Calculated properties

* O vacancy with 2 added H atoms near the amorphous SiO2/amorphous InGaZnO4 interface, at a depth of 1.6 Å in amorphous SiO2 from interface 1: r²SCAN (remark: one site in one model; includes a wider rearrangement of the stack; its depth differs with its charge; not checked against measurements) binding energy against dissociation into 2 free H atoms (positive = bound), with charge +2 conserved 5.92 eV, passivation energy gain relative to 2 free H atoms (positive = bound), for the Fermi level at EC in a-InGaZnO4 5.92 eV